compound  symmetry  case  theory  result
GeAsSe  Pnna  interstitial H  DD-RSH-CAM  distance from the H atom to its nearest neighbour, As (charge +1) 1.51 Å; distance from the H atom to its nearest neighbour, As (charge -1) 1.56 Å
α-arsenic telluride  C2/m  hydrogen at the tellurium position (H_{Te}), 4i Wyckoff site, 3 As neighbours, mean distance 2.80 Å  DD-RSH-CAM  distance from the H atom to its nearest neighbour, As (charge +1) 1.54 Å; displacement of the H atom from the lattice site (charge +1) 1.26 Å; distance from the H atom to its nearest neighbour, As (charge -1) 1.53 Å; displacement of the H atom from the lattice site (charge -1) 1.26 Å